Simulation summary

At the r²SCAN+D3(BJ) level, a neutral Ta_{Ru} center (site 3 of 3) in Ta₅NbW₃Ru₃ [No. 6] (supercell size: 24 atoms, reference: pure elements) shows a formation enthalpy of 1.01 eV.
At the AM05 level, a neutral Cuᵢ center in Li₂MgGeTe₄ [No. 82] (supercell size: 32 atoms, reference: pure elements) (remark: doubtful: it includes the strain energy of another functional's geometry) shows a formation enthalpy of 1.19 eV.